First-principles data

When rhombohedral Lu6WO12 [R-3, No. 148] (temperature: 900, bands: hse06, carriers: electrons, doping: 19) is calculated with strained cells' stresses (r²SCAN), the longitudinal modulus used as AMSET input is 266 GPa.
We ran r2SCAN on tetragonal CaCoC [P4_2/mmc, No. 131] and found that its largest site-resolved magnetic moment is 1.66 μ_B, its magnetisation μ_0M is 0.00 T, its abs(P(E_F)) is 0.00 % and its lowest energy among non-FM spin configurations, referenced to FM is -131 meV per magnetic atom.
When orthorhombic Er4GeTe3 [Cmmm, No. 65] is calculated with r2SCAN, the minimum over directions of the r2SCAN phonon-limited resistivity ρ at 300 K is 30.68 uOhm cm.
We ran DD-r²SCANH with spin-orbit coupling on Mg2In2Te5 [C2] and found that its calculated band-gap energy is 2.1 eV.
We ran r2SCAN on orthorhombic tin(II) tungstate(010) and found that its ionization potential (IP) is 5.3 eV.
When Y4Te7 [P-42m] is calculated with r²SCAN+rVV10, the phonon mean-free-path at a normalised accumulated thermal conductivity of 0.5 at 300 K (Peierls–Boltzmann equation, r²SCAN) is 16.7 nm and the four-phonon contribution to the total scattering rate of heat-carrying phonons at 300 K (BTE, r2SCAN) is 5.8 %.
When monoclinic Hf4Se [P2/c, No. 13] is calculated with r2SCAN, the magnetization M is 0.0 μ_B/atom.
When monoclinic YSb3S6(001) [P2_1/m, No. 11] is calculated with r²SCAN+rVV10, the ionization potential (IP) is 6.0 eV.
When Mg2Ni3O8 [C2/m] is calculated with strained cells' levels (r²SCAN, without spin-orbit coupling), the CBM deformation potential E_def is 1.3 eV.
We ran r2SCAN on monoclinic Er6BeS5 [C2/m, No. 12] (remark: 4f levels left out) and found that its calculated band-gap energy is 0.0 eV.
We ran Boltzmann equation in the hybrid HSE06 on orthorhombic Sn3Se4 [Pbam, No. 55] (temperature: 300) and found that its mode-averaged phonon linewidth normalized by frequency at 300 K with the HSE06 hybrid functional is 2.9 % and its relative coherence contribution to the lattice thermal conductivity at 300 K (BTE, HSE06) is 9.72 %.
When orthorhombic perovskite yttrium orthoscandate(100) is calculated with r2SCAN, the γ_surf is 1.4 J/m2.
When monoclinic ZnInGeAs3 [Cm, No. 8] is calculated with r2SCAN, the enthalpy of formation is -0.3 eV/atom.
We ran r²SCAN+rVV10 on trigonal LaRhTeO6 [P-31c, No. 163] and found that its calculated density is 6.32 g/cm3, its energy relative to competing phases is -38 meV per atom and its atomization energy per atom is 5.25 eV/atom.
When BaMgTe2 [Pnma] is calculated with r²SCAN+rVV10, the enthalpy of formation is -1.5 eV/atom.
We ran HSE06 on monoclinic Sr2P2Se6 [P2_1/c, No. 14] (temperature: 300) and found that its HSE06 κ_ph(300 K) along the crystallographic c axis from the Peierls–Boltzmann equation is 1.07 W/mK.
When the (100) facet of orthorhombic diiridium trisulfide (Ir2S3) [Pbcn, No. 60] is calculated with r²SCAN+rVV10, the γ_surf is 1.3 J/m2.
We ran anisotropic Eliashberg theory in r²SCAN on tetragonal Cu8In [I4/mmm, No. 139] and found that its anisotropic Migdal–Eliashberg critical temperature T_c (r²SCAN, SOC-corrected where applicable) is 0.0 K.
We ran Boltzmann equation in PET-MAD, on a structure that the potential relaxed and DFT didn't on cubic BiIrSe [P2_13, No. 198] (temperature: 300) and found that its proportion of lattice thermal conductivity due to interband phonon tunnelling at 300 K (Boltzmann transport, machine-learned interatomic potential) is 0.42 %, its MLIP-BTE ratio of four-phonon to total scattering for heat-conducting modes at T = 300 K is 2.4 %, its mean free path above which phonons carry half of the heat at 300 K (Boltzmann transport, machine-learned potential) is 129.3 nm, its κ_ph(300 K) along a from Boltzmann transport with a machine-learned force field is 14.22 W/mK, its κ_L along b at 300 K (BTE, MLIP) is 14.22 W/mK and its c-axis lattice thermal conductivity at 300 K from the Boltzmann transport equation with a machine-learned potential is 14.22 W/mK.
When BiSbTe3 [P21/m] (temperature: 300) is calculated with r²SCAN+rVV10, the maximum directional lattice thermal conductivity at 300 K from the Boltzmann transport equation with r2SCAN is 1.88 W/mK, the average lattice thermal conductivity κ_L at 300 K without isotope scattering (Boltzmann transport equation, r2SCAN) is 1.34 W/mK, the four-phonon contribution to the total scattering rate of heat-carrying phonons at 300 K (BTE, r2SCAN) is 7.2 %, the phonon mean-free-path at a normalised accumulated thermal conductivity of 0.5 at 300 K (Peierls–Boltzmann equation, r²SCAN) is 29.7 nm, the κ_ph,a (300 K, r2SCAN BTE) is 1.58 W/mK and the lattice thermal conductivity along the b axis at 300 K (BTE, r2SCAN) is 1.88 W/mK. As measured, BiSbTe3 (R-3m) has a thermal conductivity of 0.6 W/(m K) (single crystal, in the basal plane, 298 K, lattice part, p-type).
When tetragonal AgMgGaSe3 [I-42d, No. 122] is calculated with r²SCAN+rVV10 (remark: without LO-TO splitting), the highest-frequency Γ mode without LO–TO splitting is 324 cm-1.
When tetragonal MgHgCd2Se4 [I-42m, No. 121] is calculated with ensemble Monte Carlo (on r²SCAN's valleys corrected by HSE06), the percentage fall in electron velocity from its maximum on doubling the field is 31 %, the peak electron drift velocity is 1.68 10⁷ cm/s, the field strength at which the electron drift velocity rises to 90% of its maximum is 24 kV/cm, the electron mobility parallel to the electric field (Monte Carlo) is 660 cm² V⁻¹ s⁻¹, the electric field at peak electron drift velocity is 31 kV/cm and the average electron energy at 100 kV/cm is 1.116 eV.
We ran HSE06 on rhombohedral BiSbTe2S [R3m, No. 160] and found that its calculated minimum direct band gap is 0.54 eV.
We ran r2SCAN on the (210) surface of K3Y(BO3)2 [Pnnm] and found that its γ_surf is 0.8 J/m2.